First-principles data

formula  case  method  remark  log10(rate on oxidised Mo / rate on SiO₂) at 150 °C
a-MoO₃ (4.1 OH/nm², model of Mo native oxide) vs. a-SiO₂ (4.1 OH/nm²)  initial uptake of tricarbonyl(trimethylenemethane)ruthenium after the inhibitor trimethoxy(propyl)silane (100 Pa; a full layer wherever it stays), precursor pressure of 10 Pa  transition-state theory on HSE06-D3(BJ)//r²SCAN+rVV10 (no better than guessing on published processes)  r2SCAN+rVV10 missed its lab check on sticking probabilities; first steps on ideal surfaces, not a film's selectivity; one patch of a glass that a learned potential made; the reference surface relaxed to a lower form; the slab has a lower form; this approach missed its lab check on selectivity; uptake on oxidised Mo is rough  2.9